First-principles data

alpha-aluminum oxide, defect pair of Zn substituting for Al and the Al vacancy (Zn(Al)–V(Al)), charge state -2, total spin 1, approximate point group C1 / DD-PBE0 on HSE06 geometries / total net spin on aluminum atoms -0.03 electrons / total net spin on oxygen atoms 2.01 electrons / total net spin on zinc atoms 0.01 electrons